Calculated properties

[RPBE] cubic Al1 Rh1 (Pm-3m, no. 221), fully relaxed (110)[1-11] shear deformation: true shear stress (at 21% shear strain) = 10.8 GPa, true shear stress (at 24.5% shear strain) = 11.7 GPa, true shear stress (at 28% shear strain) = 12.1 GPa, true shear stress (at 31.5% shear strain) = 11.8 GPa
[HISS] baddeleyite-type HfO₂, La(Hf)–Cuᵢ pair, total magnetic moment 0 μB for q = 0 and 1 μB for q = -1, metastable configuration at q = 0 (remark: one charge is never the lowest (negative U); such values missed their lab check): vertical photoionization energy (electron release from charge -1) = 2.04 eV
[HSE06+D3(BJ)] interstitial H atom close to the interface of amorphous Al₂O₃ with single-layer MoS₂, 6.5 Å from interface 1 in a-Al₂O₃, bonded to 1 O for q = +1 and to 2 Al for q = -1 (remark: one site in one model; one charge is only metastable; its depth differs with its charge; this method missed its lab check; includes rebonding): mass-weighted displacement ΔQ between the charge states (+1/-1) = 13.0 amu^½ Å
[r²SCAN] an O vacancy with added 2 F near the interface of amorphous HfO2 on amorphous SiO2, 2.0 Å into the amorphous HfO2 from interface 1 (remark: one site in one model; the glass itself may hold the carrier; involves a charge at which the stack's own anions bond to each other; the same calculation in HSE06 missed its lab check): transition level above valence band of amorphous HfO2 (+2/0) = 0.28 eV
[r²SCAN+rVV10//rev-vdW-DF2] the reaction SiH3Cl* → SiH2Cl* + H* on Si-terminated tetragonal MoSi2(112) precovered with 1.8 C6H6 per nm², 1.65 nm² cell (remark: the same calculation in rev-vdW-DF2 missed its lab check on clean surfaces' barriers; DFT didn't follow the whole path): activation barrier from the adsorbed reactant = 0.40 eV, energy of the transition state relative to the gas-phase reactant = -0.02 eV
[rev-vdW-DF2] gaseous Ti(hmds)2(NMe2)Cl, from the crystal with space group P21/c, 8 formula units per primitive cell, hypothetical packing copied from the Zr analogue: dipole moment = 2.31 D, mean Ti-Cl bond length = 2.272 Å, mean Ti-N bond length = 1.919 Å
[r²SCAN] tetragonal Ir1 O2 (P4₂/mnm, no. 136), Naᵢ: Bader charge of Na = 0.83 e, magnetic moment of Na = 0 μB, relaxation volume = 7.8 Å³, shortest Na-O distance = 1.99 Å, shortest Na-Ir distance = 2.40 Å
[PBEsol on rescaled r²SCAN geometries] cubic Ni3 Si1 (Pm-3m, no. 221), Brᵢ, most stable site, Br takes a site of Si and pushes that atom out, Br next to 10 Ni, one Si atom moved from its own site to a site of Ni, host Ni displaced off the lattice sites, Br taken from HBr with release of H2 (remark: not checked against measurements; the small cell strains the interstitial, raising its energy): solution energy (without zero-point energy) = 7.89 eV, solution energy (with zero-point energy from r2SCAN) = 7.90 eV
[LDA + Kubo-Greenwood on PBEsol geometries] cubic Cu (Fm-3m, no. 225), randomly distributed Ga_Cu substitutional defects, defect-to-lattice-site ratio 2.9:100, frozen ions, orientationally averaged: residual resistivity = 2.9 μΩ cm, residual resistivity per defect concentration = 1.0 μΩ cm per % of sites
[RPBE//r²SCAN+rVV10] I/4H-SiC(11-20) at 7.5 I per nm², starting from the bare surface, reaction 1/2 I2(g) → I(surface), simulation cell with a 1.07 nm² cross-section parallel to the surface (remark: r2SCAN+rVV10 missed its lab check on metals): mean reaction energy (from zero up to this coverage) = -0.51 eV, mean reaction energy (from 3.7 per nm² up to this coverage) = -0.07 eV
[HSE06] alpha-Al₂O₃ (R-3c, no. 167), C(Al)–Y(Al) pair, charge 0, spin 1/2, about C1 symmetry, nucleus: Y with 7 O at 1.98 to 2.98 Å, part of the defect, 3.19 Å from the atom with the most spin: net spin on the atom (in its Voronoi cell) = 0.006 electrons, net s spin on the atom (in its PAW sphere) = 0.002 electrons, net p spin on the atom (in its PAW sphere) = 0.004 electrons, net d spin on the atom (in its PAW sphere) = 0.006 electrons, net f spin on the atom (in its PAW sphere) = 0.001 electrons
[ωB97X-D3(BJ)] the transition state of the gas-phase ligand exchange Mo(CH2CHCH2)Cp(CO)2 + Al(C2H5)3 → Mo(C2H5)Cp(CO)2 + Al(CH2CHCH2)(C2H5)2, singlet path: Mo-C distance (breaking bond) = 2.23 Å, Mo-C Mayer bond order (breaking bond) = 1.07, Al-C distance (breaking bond) = 1.98 Å, Al-C Mayer bond order (breaking bond) = 0.99, Mo-C distance (forming bond) = 3.53 Å, Mo-C Mayer bond order (forming bond) = 0.03
[rev-vdW-DF2] cluster of 5 indium atoms on the otherwise adsorbate-free (110) face of rutile TiO₂, no reaction with the surface (remark: the same calculation in r2SCAN+rVV10 missed its lab check; a larger cell may hold a lower, longer shape; depends on the slab's thickness): energy of the heaped or upright form less the flat-lying form = 0.74 eV
[r²SCAN] β-Si₃N₄ (P6₃/m, no. 176), Sr(Si), charge state -2, Sr relaxed off-center, resembling an interstitial–vacancy pair: displacement of Sr from the lattice site = 2.23 Å
[HSE06 on r²SCAN geometries] a-InZnO (In:Zn = 2:1), O atom (bonded to 1 In and 2 Zn; 2.92 Å from the defect) at interstitial H (charge -1; as a hydroxyl; nearest metals Zn at 2.5 Å, Zn at 2.6 Å, Zn at 2.6 Å, In at 2.7 Å and In at 2.8 Å) (remark: such values missed their lab check; a learned potential made the glass; it may ionize in a larger cell; metals trap two of the electrons, and in HSE06 such forms are almost never as stable as charge +1): quadrupole coupling C_Q of ¹⁷O = 6.05 MHz
[DD-RSH-CAM] Ga3AlP4 (P-43m), Pd on Ga's site, an ordered alloy (remark: less sure for a partly filled d or f shell): transition level above valence band (+1/0) = 0.42 eV, transition level below conduction band (+1/0) = 1.96 eV, transition level above valence band (0/-1) = 1.06 eV, transition level below conduction band (0/-1) = 1.31 eV, transition level above valence band (-1/-2) = 1.48 eV, transition level below conduction band (-1/-2) = 0.90 eV
[r²SCAN on r²SCAN+rVV10 geometries] bare RuAl(110), surface Ru atom (bonded to 6 Al and 4 Ru, and to 2 C of the adsorbate; 0.1 Å above the adsorbate-free surface's top heavy atom; one of 2 alike) beside intact adsorbed Pt(MeCp)Me3, coverage 1.00 per nm² (remark: partly dissociated, with a bond stretched by over 18%; at best metastable, as a reacted form is lower): Bader charge of Ru (ground state) = -1.51 e, Bader charge of Ru (with the core hole, counting its charge) = -1.43 e
[r²SCAN] amorphous phase of In-Ga-Zn-O with 1:3:6 cation stoichiometry, O atom (bonded to 2 Ga and 1 Zn at 1.82 to 1.97 Å), quenched structure 6, no defects (remark: such values missed their lab check; a learned potential made the glass): quadrupole coupling C_Q of ¹⁷O = 4.26 MHz, field-gradient asymmetry η = 0.72
[RPBE] hexagonal C1 W1 (P-6m2, no. 187), WC-type phase, preloaded to 2 GPa in hydrostatic tension, then stretched along [2-1-10], other stresses kept at their preload values, stress and strain measured from the preloaded state (remark: not checked against measurements): ideal tensile strength (first peak of the true stress) = 61.2 GPa, engineering tensile strain at the peak stress = 25 %
[optB86b-vdW on r²SCAN geometries] orthorhombic C1 Mo2 (Pbcn, no. 60), vacancy-assisted Sc migration, on the Mo site, paired with a V_Mo, axes a < c < b (remark: not checked against measurements): solute-vacancy binding energy (positive if they attract) = 0.15 eV
[G0W0@r²SCAN + r²SCAN+rVV10 relaxation energies] stibnite Sb₂S₃, Ptᵢ (remark: a lower state may be missing; spin-orbit coupling matters here, and is left out; less sure for a partly filled d or f shell; not converged with the cell's size; not checked against measurements): transition level above valence band (+4/0) = 0.65 eV
[r²SCAN] a-GaZnO (Ga:Zn = 2:1), O atom (bonded to 3 Ga and 1 Zn; 2.91 Å from the defect) at interstitial H (charge -1; as a hydroxyl; nearest metals Ga at 2.4 Å, Ga at 2.6 Å, Ga at 2.8 Å, Ga at 2.9 Å and Ga at 3.1 Å) (remark: not checked against measurements; a learned potential made the glass; metals trap two of the electrons; without the cell's charged background, about 0.2 eV higher per unit of positive charge; with the core hole its sign may differ): initial-state O 1s binding-energy shift (relative to its element's mean in the defect-free film) = 0.25 eV, initial-state O 1s binding-energy shift (relative to the same atom without the defect) = 0.01 eV
[HSE06 (relaxed in HSE06)] V_O in a-In-Si-O (In:Si = 5:1), mean over sites, Fermi level at the conduction band minimum, against ½O₂ (remark: a learned potential made the glass; not checked against measurements): formation energy (charge +2) = 2.77 eV
[r²SCAN+rVV10] polar orthorhombic (Pca21) Hf₀.₅Zr₀.₅O₂ with N on 3.12% of the anion sites and compensating vacancies on 1.56% of the O sites, film orientation (111), biaxial strain 0%, one Hf₁₆Zr₁₆O₆₁N₂ SQS, switching path: uniform, via Pbcm, oxygen through the cation planes: volume per cation site (at the transition state) = 33.15 Å³, computed band gap (at the transition state) = 3.1 eV
[ωB97X-D3(BJ)] gas-phase reaction SnH₃Cl + H₂ → SnH₄ + HCl: activation entropy at 298 K and 1 bar (from separated reactants, singlet path) = -102.9 J/(mol K), zero-point contribution to the activation enthalpy (from separated reactants, singlet path) = 7.4 kJ/mol
[PBE0-D3(BJ)/SMD//B3LYP-D4] cleavage of the Si–N bond of the silicon nitride cluster model Si(NH₂)₂(OH)-NHSiH₃ by H₃PO₄ in aqueous solution, 3 additional explicit water molecules, 1 M etchant, associative mechanism (remark: this method missed its lab check): Gibbs energy of the second transition state relative to the separated reactants (2 H transfers, 25 °C) = -39.2 kJ/mol, Gibbs energy of the second intermediate relative to the separated reactants (adduct, 25 °C) = -63.7 kJ/mol, Gibbs energy of the third transition state relative to the separated reactants (Si-O forms, 25 °C) = -19.8 kJ/mol
[PBEsol] layered hexagonal (held flat) GaN with Mg on 4.17% of the cation sites and Sn on 4.17% of the cation sites, stress-free, one quasi-random Ga44Mg2Sn2N48 cell (remark: not checked against measurements): energy relative to the wurtzite phase = 430.4 meV per formula unit
[r²SCAN with a full core hole] a-InGaO (In:Ga = 1:2), O atom (neighbours Ga at 1.80 Å (which has 5 O), Ga at 1.89 Å (6 O), In at 2.14 Å (6 O)), pristine structure from quench run 2, 1 eV line broadening, absolute energy scale set by the measured peak of ZnO (remark: not checked against measurements; a learned potential made the glass): peak cross-section of the O K-edge absorption (1st of 3 peaks) = 1.12 Mb, peak cross-section of the O K-edge absorption (2nd of 3 peaks) = 0.76 Mb, peak cross-section of the O K-edge absorption (3rd of 3 peaks) = 0.82 Mb
[r²SCAN] amorphous phase of In-Ga-Zn-O with 10:1:1 cation stoichiometry, O atom (bonded to 2 In and 1 Zn; 2.64 Å from the defect) at an O vacancy (charge +2; the missing O was bonded to 3 In; nearest metals In at 1.8 Å, In at 2.4 Å, In at 2.5 Å, In at 3.2 Å and In at 3.3 Å) (remark: not checked against measurements; a learned potential made the glass; without the cell's charged background, about 0.2 eV higher per unit of positive charge; with the core hole its sign may differ): initial-state O 1s binding-energy shift (relative to its element's mean in the defect-free film) = -0.27 eV, initial-state O 1s binding-energy shift (relative to the same atom without the defect) = 0.22 eV
[HISS] an As vacancy near the interface of pseudomorphic In0.5Al0.5As on In0.5Ga0.5As(001), 2.2 Å into the In0.5Al0.5As from interface 1, at a site bonded to 2 Al + 2 In (remark: one site in one model; one charge is only metastable; includes a wider rearrangement of the stack; the same calculation in HSE06 missed its lab check): transition level above valence band of In0.5Ga0.5As (-1/-2) = 1.46 eV
[PBEsol] OH–Si(111) with one OH on every atop site, band of the O-H stretch of weakly hydrogen-bonded OH bonded to Si (mixed with the O-H stretch of OH bonded to Si; one mode per cell) at the reacting site after the step O-H* + SiMe3(NMe2) → O-SiMe3* + HNMe2, cell covering 1.2 square nanometres (remark: an idealized termination; the product may have lower forms): harmonic wavenumber = 3626 cm-1
[LC-ωPBE-D3(BJ)/SMD//B3LYP-D4 with no outer waters] aqueous conversion of [TiCl3(OH)(H2O)2]⁻ (octahedral, doublet) to [TiCl3(OH)(H2O)]⁻ (trigonal bipyramidal, doublet), equation balanced using liquid H2O (remark: not checked against measurements): standard Gibbs energy change at 25 °C = 9.7 kJ/mol